DFT results

With HSE06+D3, we obtain for monoclinic Bi3AsTe6 (P2_1/m) a net magnetic moment μ of 0.00 μB per atom. Calculations on Cs2GeTe3 (Cmc21) with r2SCAN+rVV10 yield a net magnetic moment μ of 0.00 μB per atom. Calculations on trigonal Sr3Mg8Sc(PO4)8 (P3) with PBE0 (remark: the magnetic order is undecided) yield a net magnetic moment μ of 0.02 μB per atom. Calculations on tetragonal BeCN2 (I-4m2) with r2SCAN+rVV10 yield a net magnetic moment μ of 0.00 μB per atom. With HSE06+D3, we obtain for monoclinic AgAlP2Se6 (C2) a net magnetic moment μ of 0.00 μB per atom. Calculations on orthorhombic GaAsO4 (Cmmm) with DFT-r2SCAN yield a net magnetic moment μ of 0.00 μB per atom. Calculations on rhombohedral Y4SeS2 (R-3m) with DFT-r2SCAN yield a net magnetic moment μ of 0.00 μB per atom. With r2SCAN+rVV10, we obtain for Pb31SnSe32 (Pm-3m) a net magnetic moment μ of 0.00 μB per atom. Calculations on tetragonal rubidium mercury cadmium iodide (Rb24HgCd7I40) (I-4m2) with HSEsol yield a net magnetic moment μ of 0.00 μB per atom. With DFT-r2SCAN, we obtain for monoclinic scandium gallium nitride (ScGa7N8) (Cm) a net magnetic moment μ of 0.00 μB per atom. Calculations on cubic Hf-Re-Ag compound Hf2ReAg (Fm-3m) with DFT-r2SCAN yield a net magnetic moment μ of 0.00 μB per atom. Calculations on cubic Pr-Ti-Ni-Bi compound Pr7TiNi8Bi8 (F-43m) with DFT-HSE06 (remark: 4f moments left out) yield a net magnetic moment μ of 0.00 μB per atom. With r2SCANh, we obtain for monoclinic bismuth indium tantalum oxide (Bi3InTa4O16) (P2) a net magnetic moment μ of 0.00 μB per atom. With optB88-vdW, we obtain for In3Te4 (R-3m) a net magnetic moment μ of 0.00 μB per atom. Calculations on tetragonal Ti-W-Ga compound Ti2WGa (P4/mmm) with DFT-r2SCAN yield a net magnetic moment μ of 0.00 μB per atom. Calculations on SrTi2O5 (Cmcm) with DFT-r2SCAN yield a net magnetic moment μ of 0.00 μB per atom.